Simulation summary

crystal; symmetry; case; method; remark; calculated electronic band gap [eV]
KLiNb2O6; R3m; -; HSE; -; 3.40
InGa3Al2P6; P3m1; -; HSEsol; -; 1.79
PbSnTe₂; Pmma; under biaxial strain of +1% in the (001) plane; optB88-vdW; -; 0.00
Ni₂InBi; Pmm2; at a pressure of 4 GPa; GGA-PBEsol; -; 0.00
In2Al3BN6; Cm; on the lattice of Ga2Al3BN6; GGA-PBEsol; -; 2.00
In5AlP6; P-4m2; at 6 GPa; LDA; doubtful: the result may owe much to the strain of another method's geometry; 1.16
GeSSe; P3̄m1; -; LDA (VWN); -; 0.00
ordered CoSn₀.₅Si₀.₅; Imm2; under biaxial strain of -1% in the (100) plane; LDA; -; 0.00